Simulation summary

## Fe2Co in I4/mmm, under 12 GPa
AM05 results
magnetic moment: 2.26 μB/atom

## CdSbCl in P21/m
optB88-vdW results
bulk modulus B_0: 24 GPa

## MgHg3S2Te2 in R3m
PET-MAD-S 1.6 (machine-learned potential) results
remark: without LO-TO splitting
highest optical phonon frequency at Γ: 281 cm^-1

## Be2Mg3Se5 in R3m
TASK results
conduction-band effective mass: 0.38 m₀

## KLi2P in R3m
PET-OMat-S+D3(BJ) (machine-learned potential) results
bulk modulus B_0: 25 GPa

## AgAlTe2 in R-3m, on the lattice of InAlTe2
HSE06 results
DOS near E_F (about ±0.2 eV): 0.212 states/eV per atom
average band velocity magnitude at E_F: 4.316 10⁵ m/s

## Cd2PtO4 in Pbam
r2SCAN+rVV10 results
calculated band gap E_g: 0.93 eV

## YZn2Al in Amm2
HSE06 results
DOS near E_F (about ±0.2 eV): 0.251 states/eV per atom

## MoInO4 in I4_1md
PET-OMat-S (machine-learned potential) results
atomic volume: 12.5 Å^3/atom

## CuFe2IO6 in R3
vdW-DF2 results
largest atomic spin magnetic moment: 3.623 μ_B

## wurtsalt ZnZrN2
PET-MAD-S 1.6 (machine-learned potential) results
atomic volume: 12.2 Å^3/atom

## LiAgHgSiSe3Te in P1
HISS+SOC results
calculated band gap E_g: 1.71 eV

## ZrIrCu in Cmcm, under 20 GPa
HSE06 results
atomic volume: 15.0 Å^3/atom

## SnSi3 in P-4m2
PET-MAD-S 1.6 (machine-learned potential) results
mean κ_lat (T = 300 K): 59.34 W/m·K
phonon thermal conductivity κ_ph in the plane normal to c at 300 K: 64.59 W/m·K
c-axis κ_lat at 300 K: 48.85 W/m·K
directionally averaged lattice thermal conductivity at 300 K without isotope scattering: 65.88 W/m·K

## Dy2CN2O2 in P-3m1, at the lattice parameters of La2CN2O2
r2SCAN results
largest atomic spin magnetic moment: 4.836 μ_B

## Ti (titanium) in P6/mmm, uniaxial strain ∥ [1-100]: -1.2%
PBEsol results
average band velocity magnitude at E_F: 2.348 10⁵ m/s
elastic strain energy: 1.187 meV atom⁻¹
tension-positive uniaxial stress: -1.923 GPa

## Pb3CdSn2S6 in Amm2
r2SCAN results
atomic volume: 25.3 Å^3/atom

## LuCoH6 in R-3m, on the lattice of LaCoH6
r2SCAN0 results
calculated band gap E_g: 3.69 eV

## MgHfZn in P4/nmm
LDA results
DOS near E_F (about ±0.2 eV): 0.557 states/eV per atom

## Na2ZnO2 in Ibam
PBEsol results
remark: without LO-TO splitting
highest optical phonon frequency at Γ: 505 cm^-1

## NaLi2MoF6 in R-3, uniaxial strain ∥ [0001]: -1.5%
LDA results
largest atomic spin magnetic moment: 2.482 μ_B

## RbHS (rubidium hydrosulfide) in I4/m
r2SCAN results
remark: without LO-TO splitting
highest optical phonon frequency at Γ: 2505 cm^-1

## BaSrSn in F-43m
LDA results
formation energy: -0.60 eV per atom

## HfCu6Ga in P4/mmm
MS0 results
calculated band gap E_g: 0.00 eV